DFT results

| Compound | System | Functional | Remark | Result |
|---|---|---|---|---|
| RhO(CH2CHCH2)_ads on rhodium (100) | - | rev-vdW-DF2 | this method missed its lab check | reaction energy to form it from solid rhodium and gaseous CH4, H2O and H2 2.69 eV |
| H atom adsorbed on Ru(0001) at a Si precoverage of 12.6 nm⁻² | 1.59 nm² cell | rev-vdW-DF2 | this method missed its lab check on clean surfaces; an adsorbed state may be short-lived; the layer has a lower arrangement that the search missed; the search may have missed a lower arrangement of the layer | formation energy referenced to gas-phase H2 -0.58 eV |
| NH2 adsorbed on the Mo(321) surface precovered with 12.6 × 10^14 NH/cm² | 1.11 nm² cell | r²SCAN+rVV10//rev-vdW-DF2 | the same calculation in rev-vdW-DF2 missed its lab check on clean surfaces | ΔEf [NH3(g)/H2(g) reference] -1.75 eV; ΔE_ads relative to the clean surface (positive = weaker adsorption) 0.11 eV |
| SiH2Cl on CH3-covered, Si-terminated TaSi2(10-12) (CH3 coverage 7.9 nm⁻²) | 1.53 nm² cell | r²SCAN+rVV10//rev-vdW-DF2 | the same calculation in rev-vdW-DF2 missed its lab check on clean surfaces; the surface itself rearranges; the layer has a lower arrangement that the search missed | E_form (ref. SiH4(g), HCl(g), H2(g)) -1.58 eV; ΔE_ads relative to the clean surface (positive = weaker adsorption) 0.28 eV |
| extra hydrogen atom in an interstitial position near the boundary between SiO2 (amorphous) and MoS2 (monolayer) | 0.4 Å into the monolayer MoS2 from interface 1, bonded to 1 O at charge +1, bonded to 1 S at charge -1, Fermi level at the VBM of monolayer MoS2, against H2 molecules | r²SCAN+rVV10 | one site in one model; not checked against measurements | formation energy (q = 0) 1.57 eV; formation energy (q = -1) 3.17 eV |
| O-site F in amorphous Ga-Zn mixed oxide ([Ga]:[Zn] = 1:1) | mean over sites, Fermi level at the conduction band minimum, against ½F2 and ½O2 | HISS | a learned potential made the glass; not checked against measurements; some of its traps are shallow in r2SCAN, and may ionise in a larger cell | defect formation energy, q = -1 0.16 eV |
| an interstitial O2 molecule in amorphous In-Zn oxide (In:Zn = 1:1) | at a site beside a void where it rests at charge 0 as a triplet O2 molecule, with O bonded to Zn at 2.30 Å, In at 2.46 Å, and O bonded to Zn at 2.47 Å, Fermi level at the conduction band minimum, against O2 gas | HISS | a learned potential made the glass; not checked against measurements, and a related check on crystals missed; without dispersion; one site in one model | defect formation energy, q = -1 0.85 eV |
| N_C near the interface of SiO2 with the polar (0001) and (000-1) faces of 4H-SiC | 1.5 Å into the 4H-SiC from interface 1, the Si face, (0001), of 4H-SiC against SiO2, at a site bonded to 4 Si, Fermi level at the VBM of 4H-SiC, against N2 molecules and graphite | HISS | one site in one model; not checked against measurements | formation energy (q = +1) -2.81 eV; formation energy (q = 0) 0.60 eV; formation energy (q = -1) 4.52 eV |
| SiH2N(CH3)2(ads) on the mixed Mo–Si termination of tetragonal MoSi2(110) | - | RPBE//rev-vdW-DF2 | the same calculation in rev-vdW-DF2 missed its lab check | ΔEf [CH4(g)/NH3(g)/SiH4(g)/H2(g) reference] 1.64 eV |
| adsorbed SiCl2OC(CH3)(CHC(CH3)(O)) on CoSi2(110) with Co/Si termination | - | r²SCAN+rVV10//rev-vdW-DF2 | the same calculation in rev-vdW-DF2 missed its lab check | formation energy, gas references CH4, H2O, SiH4, HCl and H2 1.18 eV |
| substitutional indium (In_Al) near the interface in an amorphous Al2O3-on-InGa3Zn2O8 stack, both layers amorphous | 2.3 Å into the amorphous Al2O3 from interface 2, at a site bonded to 4 O, Fermi level at the VBM of amorphous InGa3Zn2O8, against tetragonal In and fcc Al | DFT-HSE06 | one site in one model; a hybrid's energy for a metal is a doubtful reference; not checked against measurements | formation energy (q = +2) 1.92 eV; formation energy (q = +1) 3.31 eV; formation energy (q = 0) 4.43 eV |
| interstitial C defect in the near-interface region of an Al2O3/4H-SiC(0001) stack | 4.4 Å into the 4H-SiC from interface 1, the Si face, (0001), of 4H-SiC against Al2O3, bonded to 1 C + 2 Si at charge +2, bonded to 1 C + 3 Si at charge -2, Fermi level at the VBM of 4H-SiC, against graphite | DFT-HSE06 | one site in one model; not checked against measurements | formation energy (q = +2) 3.97 eV; formation energy (q = +1) 4.90 eV; formation energy (q = 0) 6.52 eV; formation energy (q = -1) 8.77 eV; formation energy (q = -2) 11.55 eV |
| missing As atom near the interface of a HfO2 film on GaAs(110) | 0.9 Å into the GaAs from interface 1, the upper (110) face of GaAs against HfO2, at a site bonded to 3 Ga + 1 Hf, Fermi level at the VBM of GaAs, against grey As | DFT-HSE06 | one site in one model; the defect moves or rebonds away from this site; includes a wider rearrangement of the stack; not converged with the cell's size; not checked against measurements | formation energy (q = -2) 3.80 eV; formation energy (q = -3) 4.75 eV |
| SiH3SiH2SiH2 on IrSi(011) (axes b < a < c), Si termination, precovered with 8.9 Cl per nm² | 1.57 nm² cell | rev-vdW-DF2 | this method missed its lab check on clean surfaces | ΔEf [SiH4(g)/H2(g) reference] -0.99 eV |
| interstitial H near the interface of orthorhombic HfO2(100) on amorphous SiO2 | 6.4 Å into the amorphous SiO2 from interface 1, bonded to 1 O at charge +1, bonded to 1 Si at charge -1, Fermi level at the VBM of orthorhombic HfO2, against H2 molecules | HISS | one site in one model; not checked against measurements | formation energy (q = +1) -3.08 eV |
| interstitial O in amorphous In-Ga oxide (In:Ga = 1:5) | at a site where it rests at charge 0 as a peroxide ion, with O bonded to Ga at 2.00 Å, Ga at 2.09 Å, and O bonded to Ga at 1.87 Å, Ga at 1.99 Å, Fermi level at the conduction band minimum, against ½O2 | DFT-HSE06 | a learned potential made the glass; not checked against measurements, and a related check on crystals missed; one site in one model | defect formation energy, q = -2 -1.59 eV |
| Al(N(CH3)2)I adsorbed on Al/Cu-terminated η2-CuAl(001) (axes b < c < a) | - | optB88-vdW//rev-vdW-DF2 | the same calculation in rev-vdW-DF2 missed its lab check | formation energy with Al(s), CH4(g), NH3(g), HI(g) and H2(g) as reference species -1.69 eV |
| Ga vacancy near the interface between Al2O3 and In0.5Ga0.5As(110) | 1.0 Å into the In0.5Ga0.5As from interface 1, the upper (110) face of In0.5Ga0.5As against Al2O3, at a site bonded to 3 As + 1 O, Fermi level at the VBM of In0.5Ga0.5As, against α-Ga | DFT-r2SCAN | one site in one model; the defect moves or rebonds away from this site; not converged with the cell's size; not checked against measurements | formation energy (q = +3) 2.86 eV |
| Zr(CH3NCH2)(N(CH3)2)2Cp adsorbed on Al-terminated D023-ZrAl3(110) | - | RPBE//rev-vdW-DF2 | the same calculation in rev-vdW-DF2 missed its lab check | reaction energy to form it from solid zirconium and gaseous CH4, NH3 and H2 11.81 eV |
| Ga_i at the a-SiO2/a-InGaZnO4 interface (model no. 2) | 0.9 Å into the amorphous InGaZnO4 from interface 2, bonded to 5 O at charge +3, bonded to 3 O + 1 Si at charge +1, Fermi level at the VBM of amorphous InGaZnO4, against α-Ga | DFT-r2SCAN | one site in one model; not converged with the cell's size; an unsure charge correction; not checked against measurements | formation energy (q = +3) -5.52 eV |
| AlH(CH3) on Al/Ni-terminated NiAl(110) with preadsorbed acac (2.4 nm⁻²) | 1.64 nm² cell, acac: acetylacetonate | rev-vdW-DF2 | this method missed its lab check on clean surfaces | formation energy from bulk Al and gaseous CH4 -0.93 eV |
| O vacancy near the SiO2/Si(001) interface (model 3) | 1.8 Å into the amorphous SiO2 from interface 1, at a site bonded to 2 Si, Fermi level at the VBM of Si, against O2 molecules | DFT-HSE06 | one site in one model; not checked against measurements | formation energy (q = 0) 5.08 eV |
| F on O's site in amorphous In-Ga-Zn oxide (In:Ga:Zn = 1:3:2) | at an O site originally bonded to Ga at 1.89 Å, Zn at 1.99 Å, Zn at 1.99 Å, Zn at 2.00 Å, Fermi level at the conduction band minimum, against ½F2 and ½O2 | DFT-HSE06 | a learned potential made the glass; not checked against measurements; one site in one model | defect formation energy, q = +1 -0.69 eV |
| a Ga vacancy near the interface of SiO2 on GaN(1-100) | 4.3 Å into the GaN from interface 2, at a site bonded to 4 N, Fermi level at the VBM of GaN, against α-Ga | HISS | one site in one model; the defect moves or rebonds away from this site; not converged with the cell's size; a hybrid's energy for a metal is a doubtful reference; not checked against measurements | formation energy (q = +4) 4.01 eV; formation energy (q = +3) 4.42 eV; formation energy (q = +2) 5.99 eV |